First-principles data

According to r²SCAN, K2Li2TiO4 (space group P21/c) has a net magnetization of 0.00 μ_B/atom. According to r²SCAN, TlSr2RuO6 (space group P21/c) has a net magnetization of 0.00 μ_B/atom. At the r²SCANh level, BiCu23GaAs6PS32 (space group Cm, monoclinic) shows a net magnetization of 0.00 μ_B/atom. According to r²SCAN, Fe3CoN (space group Pm-3m, cubic) has a net magnetization of 1.98 μ_B/atom. According to r²SCAN, TiTa6V12WS38 (space group P-3, trigonal) has a net magnetization of 0.31 μ_B/atom. According to r²SCAN, Ti4Au6N3 (space group R-3m, rhombohedral) has a net magnetization of 0.00 μ_B/atom. According to r²SCAN, Ta4S (space group P4/nmm, tetragonal) has a net magnetization of 0.00 μ_B/atom. According to r²SCAN, Mg2Zn3TeS4 (space group P2_1, monoclinic) has a net magnetization of 0.00 μ_B/atom. According to r²SCAN+U, Ca4Ni11FeO16 (space group P-1) has a net magnetization of 0.19 μ_B/atom. At the r²SCAN+rVV10 level, BiAsTe3 (space group Fdd2) shows a net magnetization of 0.00 μ_B/atom. According to r²SCAN+rVV10, BaAl2Te4 (space group P2/m) has a net magnetization of 0.00 μ_B/atom. At the r²SCANh level, PbCd16Ge15N32 (space group P1, triclinic) shows a net magnetization of 0.00 μ_B/atom. At the r²SCAN level, Ti29N35 (space group I4/m, tetragonal) shows a net magnetization of 0.00 μ_B/atom. At the r²SCAN level, Gd3Al5O12 garnet (remark: the magnetic order is undecided) shows a net magnetization of 0.00 μ_B/atom. At the r²SCAN level, La4IrP2F2 (space group R-3m, rhombohedral) shows a net magnetization of 0.00 μ_B/atom. According to HSE06, rock-salt LaP has a net magnetization of 0.00 μ_B/atom. According to HSE06+D3, B3AsP2 (space group Cmc2_1, orthorhombic) has a net magnetization of 0.00 μ_B/atom. At the r²SCAN level, Ba2Y2O5 (space group Pbam) shows a net magnetization of 0.00 μ_B/atom. At the r²SCAN level, BaPtGe (space group P2_13, cubic) shows a net magnetization of 0.00 μ_B/atom. According to r²SCAN+U, Ca8Ni15O20(PO6)(O2)7 (space group Pm, monoclinic) (remark: the magnetic order is undecided) has a net magnetization of 0.00 μ_B/atom. According to r²SCAN, Cu11MnAs4S13 (space group I-4, tetragonal) has a net magnetization of 0.14 μ_B/atom. At the r²SCAN level, SrCuSF (space group P4/nmm, tetragonal) shows a net magnetization of 0.00 μ_B/atom. At the r²SCAN level, Ti2BiO (space group Cmmm, orthorhombic) shows a net magnetization of 0.00 μ_B/atom. According to r²SCAN, Ba6Mg19In4 (space group F-43m) has a net magnetization of 0.03 μ_B/atom. According to r²SCAN, Ca2Pt3O8 (space group R-3m, rhombohedral) has a net magnetization of 0.00 μ_B/atom. According to r²SCAN, Mg4B6O12(O2) (space group Fmm2, orthorhombic) has a net magnetization of 0.00 μ_B/atom. According to r²SCAN, Cu3NiO6 (space group Cmmm, orthorhombic) (remark: the magnetic order is undecided) has a net magnetization of 0.22 μ_B/atom. At the r²SCAN level, Mg3B4 (space group Immm, orthorhombic) shows a net magnetization of 0.00 μ_B/atom. According to r²SCAN, Pt4Cu3 (space group P6_3/mmc, hexagonal) has a net magnetization of 0.00 μ_B/atom. At the PBEsol level, VCoB (space group Pnma) shows a net magnetization of 0.00 μ_B/atom. At the PBEsol level, La4Ni3 (space group I-43d, cubic) shows a net magnetization of 0.00 μ_B/atom. According to r²SCAN, AgAuAl2O4 (space group P-6m2) has a net magnetization of 0.00 μ_B/atom.